Calculated properties

Within rev-vdW-DF2, Zr(cyclo[CCHCHCHCH]) adsorbed on Si-terminated ZrSi2(021) (axes c < a < b) is found to have a shortest interfacial Zr–Si bond, adsorbate Zr to surface Si of 2.57 Å, a shortest bond from adsorbate Zr to surface Zr of 3.17 Å, a shortest interfacial C–Si bond, adsorbate C to surface Si of 1.89 Å, a r_max(Zr–C), adsorbate-internal bonds of 2.51 Å and a r_max(C–C), adsorbate-internal bonds of 1.45 Å.